According to DFT (r2SCAN), rhombohedral LaSc₂Pt₄Al (R-3m) has a states at the Fermi level per eV per atom of its element (La 5d) of 1.15, a states at the Fermi level per eV per atom of its element (La 4f) of 0.098, a states at the Fermi level per eV per atom of its element (Sc 3d) of 0.98, a states at the Fermi level per eV per atom of its element (Pt 5d) of 0.16 and a states at the Fermi level per eV per atom of its element (Al 3p) of 0.76.
According to DFT (r2SCAN), monoclinic Na₂Ca₂IrO₆ (C2/m) has a distance to the next valence band of its spin of 0.00 eV.
At the DFT (r2SCAN) level, rhombohedral Ag₃WO₃F₃ (R3) shows a distance to the next valence band of 0.20 eV.
At the r2SCAN+rVV10 level, monoclinic Tl₃Ac₂UTe₆ (C2/m) shows a net moment of 0.00 μB/atom.
At the DFT (r2SCAN) level, rhombohedral La₃Ni₈Zn (R3m) shows an interband ε2 (0.5 eV) of 63, an interband ε2 (0.75 eV) of 51, an interband ε2 (1 eV) of 50, an interband ε2 (1.25 eV) of 41, an interband ε2 (1.5 eV) of 30 and an interband ε2 (2 eV) of 24.
At the DFT (r2SCAN) level, Mg6PdSn (P4/mmm) shows a width of hyperbolic range of 0.00 eV and a mean interband ε2 from 800 to 2500 nm of 48.
According to r2SCAN+rVV10, trigonal RbHoSnI₆ (P312) has a hole mass (in the ab plane) of 4.8 m_e and a hole mass (along c) of 3.7 m_e.
At the DFT (r2SCAN) level, orthorhombic LiCr₂N₃ (Cmcm) shows a net moment of 0.00 μB/atom.
According to r2SCAN+U, NaMo(SO4)2 (P-3) has an energy above hull of 0.0 meV/atom and a density of 3.37 g/cm³.
At the DFT (r2SCAN) level, monoclinic La₃Fe₂ (C2/m) shows a calculated band gap of 0.00 eV.
At the r2SCAN+rVV10 level, ZrBr2 (P-1) shows a distance to the next valence band of its spin of 0.02 eV.
At the r2SCAN shifted to the HSE06 gap level, SrCuScSe3 (P21/m) shows a calculated onset above band gap of 0.86 eV, an onset of direct absorption at 10 per μm of 2.79 eV, a direct absorption at 589 nm of 0.82 per μm and an efficiency of an ideal solar cell 0.5 μm thick by direct absorption of 13.5 %.
At the DFT (r2SCAN) level, orthorhombic CoRu₄Ir (Amm2) shows a states at Fermi level with spin-orbit coupling of 0.85 per eV per atom and a cohesive energy with spin-orbit coupling of 5.86 eV/atom.
At the r2SCAN+rVV10 level, Sn3SbTe2 (I4mm) shows a states at Fermi level with spin-orbit coupling of 0.33 per eV per atom.
At the DFT (r2SCAN) level, tetragonal Sc₃Rh₂ (P4/mmm) shows a plasma frequency of 3.11 eV, a rms Fermi velocity of 3.93 ×10⁵ m/s, a resistivity times mean free path of 21.9 ×10⁻¹⁶ Ω m², a lowest plasma frequency of 2.54 eV, a highest plasma frequency of 3.36 eV and a resistivity times mean free path along best axis of 19.3 ×10⁻¹⁶ Ω m².
According to r2SCAN shifted to the HSE06 gap with spin–orbit coupling, tetragonal PbCdIn₂Cl₆ (P4mm) has an onset of direct absorption at 1 per μm of 3.50 eV, a calculated onset above band gap of 0.31 eV, an onset of direct absorption at 10 per μm of 3.56 eV, a direct absorption at 589 nm of 0.00 per μm and an efficiency of an ideal solar cell 0.5 μm thick by direct absorption of 1.1 %.